First-principles data

| formula | space group | system | theory | remark | result |
|---|---|---|---|---|---|
| indium gallium oxide (amorphous, 1 In per 2 Ga) | - | Ga atom (bonded to 4 O; to 5 O without the defect; 2.26 Å from the defect) at an O vacancy (charge 0; the missing O was bonded to 4 Ga; nearest metals Ga at 1.8 Å, Ga at 2.1 Å, Ga at 2.3 Å, Ga at 2.3 Å and Ga at 3.2 Å) | DFT-r2SCAN | such values missed their lab check; a learned potential made the glass | quadrupole coupling C_Q of ⁷¹Ga 17.9 MHz; field-gradient asymmetry η 0.50 |
| the aqueous cleavage of the Si-O bond of SiF3-OSi(OH)3 (a cluster model of SiO2) by F⁻ with NH4⁺ | - | 3 further explicit waters, etchant at 1 mol/L, its parts already together, associative path | B3LYP-D4/C-PCM | this method missed its lab check | Gibbs energy rise at 25 °C (between the two points that set ωB97M-V's barrier) 41.6 kJ/mol |
| wurtzite BeO | - | Be-site Sb (Sb_Be) | DFT-HSE06 | - | distance from the Sb atom to its nearest neighbour, O (charge 0) 2.06 Å; displacement of the Sb atom from the lattice site (charge 0) 0.21 Å; distance from the Sb atom to its nearest neighbour, O (charge -1) 2.09 Å; displacement of the Sb atom from the lattice site (charge -1) 0.29 Å; distance from the Sb atom to its nearest neighbour, O (charge -2) 2.10 Å; displacement of the Sb atom from the lattice site (charge -2) 0.33 Å |
| monoclinic HfO2 | - | interstitial Fe (Fe_i) diffusion, path: the lowest for long-range travel, charge +3 | DFT-HSE06 | a change of spin could lower the barrier; not checked against measurements | migration barrier 3.32 eV |
| H3O⁺-assisted HF attack on SiH2(NH2)–NHSiH3 (molecular model of hydrogen-rich SiN_x or polysilazane) in water with cleavage of the Si–N bond | - | explicit solvation by 3 extra waters, 1 molar etchant in preassociated form, associative channel | LC-ωPBE-D3(BJ)/SMD//B3LYP-D4 | this method missed its lab check | Gibbs energy of the fourth intermediate relative to the separated reactants (adduct, 25 °C) -81.1 kJ/mol; Gibbs energy of the product complex relative to the separated reactants (25 °C) -112.5 kJ/mol |
| Al2O3(0001) (α phase, clean surface) | - | etch step (*Br)2(*O)3AlBr → the surface without it + AlBr3(g) (AlBr3 leaving; once the site has reacted with 3 HBr), simulation box with 1.37 nm² in-plane area | RPBE//r2SCAN+rVV10 | not checked against measurements; other bonds change too; the products lie above the transition state; the saddle covers only part of the step | overall barrier (largest rise from any state to a later one, desorption included) 4.17 eV |
| aqueous conversion of [Cu(C6H4NO2)(H2O)] (distorted T-shaped, singlet, ligand bound by 1 carboxyl O and 1 ring N) to [Cu(C6H4NO2)(H2O)3] (tetrahedral, singlet, ligand bound by 1 ring N) | - | balanced by liquid water; ligand, in any protonation state: picolinate | PBE0-D3(BJ)/SMD//B3LYP-D4 with no outer waters | not checked against measurements; a structure keeps a stray imaginary mode | standard Gibbs energy change at 25 °C 33.0 kJ/mol |
| hexagonal AlN | P6_3mc, #186 | struck N lattice atom, wurtzite, coordinated by 4 Al, 192-atom supercell at 0 K, recoil direction about 3° from [0001] and 69° from the direction to a bonded neighbor, impact parameter 0.2 Å with the Al atom 3.1 Å ahead, single trajectory at a recoil energy of 74 eV | r2SCAN molecular dynamics | - | potential energy over the perfect crystal's (at 25.91 fs) 44.59 eV; potential energy over the perfect crystal's (at 38.98 fs) 47.09 eV; potential energy over the perfect crystal's (at 60.11 fs) 53.14 eV; potential energy over the perfect crystal's (at 86.79 fs) 45.86 eV; potential energy over the perfect crystal's (at 131.58 fs) 41.19 eV; potential energy over the perfect crystal's (at 195.49 fs) 37.24 eV |
| bare Ru(0001) | - | full inhibitor layer of trimethoxy(propyl)silane (bound by Si(nPr)(OMe)3 → SiC6H15O3* + ½ H2), 1.57 nm² cell, 1.9 molecules per nm² | r2SCAN+rVV10 | - | work function 2.79 eV |
| amorphous Si28B6P4O75 (BPSG, 3 B : 2 P : 14 Si) | - | one N2 molecule, lowest-energy site in one cell, centered 2.82 Å from the nearest atom of the pristine glass, shortest contact N–O 2.91 Å | r2SCAN+rVV10 | not checked against measurements; the glass is a bond-switching model | solution energy (from the free gas, negative if bound) -0.19 eV; zero-point correction to the solution energy 0.03 eV |
| isolated neutral Mg–Sb atom pair | - | lowest electronic state found, unrestricted calculation | scalar-relativistic LDA | unlike r2SCAN's | net number of unpaired spins (2.6 Å apart) 1 |
| parallel-oriented WSe2 bilayer during a lateral shift of its top layer from AbA BcB to AbA CaC stacking | - | anion sites in capitals, lowest plane first, at a biaxial strain of -4% | r2SCAN+rVV10 | not checked against measurements | energy of a shear domain wall (Frenkel-Kontorova model) 0.964 eV/nm; energy of a tensile domain wall (Frenkel-Kontorova model) 1.509 eV/nm; width of a tensile domain wall (Frenkel-Kontorova model) 8.30 nm |